DFT results

| Compound | Case | Theory | Remark | Initial-state contribution to the Ga 1s binding energy shift from the average over Ga atoms in the defect-free film [eV] | Initial-state Ga 1s core-level binding energy shift relative to the same atom in the defect-free structure [eV] |
|---|---|---|---|---|---|
| amorphous In-Ga-Zn oxide (In:Ga:Zn = 2:3:1) | Ga atom (bonded to 4 O; 3.63 Å from the defect) at interstitial H (charge -1; as H on metal; nearest metals Ga at 1.6 Å, Zn at 1.7 Å, Ga at 2.5 Å, Ga at 3.0 Å and In at 3.0 Å) | r2SCAN | not checked against measurements; a learned potential made the glass; usually not the lowest form at this charge; includes a lasting rearrangement of the glass; without the cell's charged background, about 0.2 eV higher per unit of positive charge; with the core hole its sign may differ | -0.35 | -0.11 |